DFT results

the reaction AlH(CH3)2* → Al(CH3)2* + H* on Al-terminated γ-TiAl(110) precovered with 17.5 F per nm², 1.37 nm² cell by harmonic transition-state theory on optB88-vdW//rev-vdW-DF2 (remark: the same calculation in rev-vdW-DF2 missed its lab check on clean surfaces' barriers; the surface itself rearranges; the layer has a lower arrangement that the search missed; the barrier may be too high, as the path starts above the reactants' lowest state; the layer rearranges into a higher form than its reference, and a lower one may exist; the search may have missed a lower arrangement of the layer; may include a further rebuilding of the surface) → log10 of the reverse rate constant in s⁻¹ at 300 °C, per site at unit coverages -3.4
non-crystalline Ga2O3, one Ne atom, at one cell's bottleneck, in a ring of 4 Ga and 4 O atoms, centred 2.03 Å from the nearest atom of the undisturbed glass, closest contact Ne to O 2.20 Å by r²SCAN+rVV10 (remark: a learned potential made the glass) → jump distance 5.0 Å, largest net host-atom displacement for the hop across the barrier 0.5 Å, Em of that single hop from its higher-energy site (coarser settings) 1.23 eV, activation energy for that single hop out of the deeper well (coarser computational settings) 1.31 eV
dissociation of adsorbed SiHCl3 into adsorbed SiHCl2 and Cl on the Si-terminated C54-TiSi2(111) surface precovered with 3.7 N(CH3)2/nm², supercell area of 1.36 nm² by harmonic transition-state theory on rev-vdW-DF2 (remark: this method missed its lab check on clean surfaces' barriers; the barrier may be too high, as the path starts above the reactants' lowest state; the surface itself rearranges; only an estimate, as no saddle converged) → lg(k_fwd/s⁻¹) at 200 °C -0.1, lg(k_fwd/s⁻¹) at 300 °C 1.9, lg(k_fwd/s⁻¹) at 400 °C 3.3, common logarithm of the reaction probability per surface collision from the gas phase at 300 °C, layer blocking not included -11.0
SiHCl3 on the Ni/Si-terminated (111) surface of NiSi at an initial PF3 coverage of 2.6 nm⁻², supercell area of 1.16 nm² by optB88-vdW//rev-vdW-DF2 (remark: the same calculation in rev-vdW-DF2 missed its lab check on clean surfaces) → binding energy to the surface (negative if bound) -0.51 eV, change in E_ads with respect to the pristine surface (positive = less strongly bound) -0.01 eV
amorphous multicomponent oxide with In, Ga and Zn cations in a mole ratio of 1:4:1, O atom (bonded to 4 Ga; 3.91 Å from the defect) at an O vacancy holding two H (charge +2; as one H on metal and a hydroxyl; the missing O was bonded to 2 Ga and 1 Zn; nearest metals Ga at 1.9 Å, Ga at 2.2 Å, Zn at 2.6 Å, Ga at 3.0 Å and Ga at 3.6 Å) by LAK on r²SCAN geometries (remark: such values missed their lab check; a learned potential made the glass) → electric quadrupole coupling constant C_Q of the O-17 nucleus 1.50 MHz
first intermediate formed when aqueous H3PO4 cleaves the Si-N bond of the silicon nitride model cluster SiF3-NH2, 3 further explicit waters, etchant at 1 mol/L, associative path; at this point: adduct by ωB97M-V/SMD//B3LYP-D4 → WBI(Si–O, new bond) 0.45
amorphous multicomponent oxide with In, Ga and Zn cations in a mole ratio of 2:3:1, Ga atom (bonded to 4 O; 2.70 Å from the defect) at an O vacancy (charge 0; the missing O was bonded to 2 In, 1 Ga and 1 Zn; nearest metals Zn at 1.4 Å, In at 1.8 Å, In at 2.3 Å, Ga at 2.7 Å and Ga at 3.8 Å) by LAK on r²SCAN geometries (remark: such values missed their lab check; a learned potential made the glass) → ⁷¹Ga quadrupole coupling constant (C_Q) 14.1 MHz
adsorbate-free Co (0001) facet, O atom (bonded to C, and to 3 Co of the surface) of intact adsorbed butanal, adsorbate coverage of 1.19 per nm² by RPBE ΔSCF on r²SCAN+rVV10 geometries (remark: its lab check passed, but had no case like this) → O 1s binding energy (referenced to the Fermi level, calibrated to one measured line) 531.41 eV
a free-standing (111) film of 10 cation layers cut from polar orthorhombic (Pca21) Hf0.5Zr0.5O2, polar axis c, Hf and Zr in alternate planes, with 4 H2O taken up on each face and 1 × (H⁺ taken off on the positive face and H⁺ added on the negative face) per 45 Å² cell by r²SCAN+rVV10 (remark: not checked against measurements) → interlayer separation Δz between cation planes 1 and 2 (plane 1 at the positive polar surface) 2.933 Å, interlayer separation Δz between cation planes 2 and 3 (plane 1 at the positive polar surface) 2.940 Å, interlayer separation Δz between cation planes 3 and 4 (plane 1 at the positive polar surface) 2.947 Å, interlayer separation Δz between cation planes 4 and 5 (plane 1 at the positive polar surface) 2.948 Å, interlayer separation Δz between cation planes 5 and 6 (plane 1 at the positive polar surface) 2.948 Å, interlayer separation Δz between cation planes 6 and 7 (plane 1 at the positive polar surface) 2.949 Å
adsorbate-free Rh (111) facet, O atom (in C4CrO4; bonded to C, and to Rh of the surface; one of 2 alike) of reacted Cr(CO)6 (split into C4CrO4 (on Rh) and 2 × CO (on Rh)), adsorbate coverage of 1.01 per nm² by r²SCAN+rVV10 (remark: other products may be lower) → oxygen–carbon bond length 1.21 Å, O–Rh(surf) bond length 2.26 Å, z − z(top heavy atom of the adsorbate-free surface) 2.2 Å
pseudomorphic Al0.25Ga0.75As on GaAs(001), Ga atom (bonded to 4 As at 2.44 to 2.49 Å; 2.5 Å from the defect's centre; 6.3 Å into the Al0.25Ga0.75As from the interface) at interstitial H (charge -1; 4.8 Å into the Al0.25Ga0.75As from the interface) in a stack by r²SCAN ΔSCF on HSE06 geometries (remark: atoms' shifts narrowly missed their lab check; one small model of the interface; the alloy is an ordered stand-in) → Ga 2p core-level shift relative to the same atom in the defect-free structure -0.35 eV
reaction Mo(CH2CHCH2)Cp(CO)2* → Mo(CH2CHCH2)(CO)2* + (Cp)* on Mo(321) precovered with 6.6 CO per nm², supercell area of 1.67 nm² by r²SCAN+rVV10//rev-vdW-DF2 (remark: the same calculation in rev-vdW-DF2 missed its lab check on clean surfaces' barriers; an adsorbate's ring lies on the surface, and has nearly left its metal; the barrier may be far too high, as the path may not begin at the reactant's lowest pose; the path may rise further; only an estimate, as no saddle converged) → reaction barrier measured from the adsorbed reactant 2.83 eV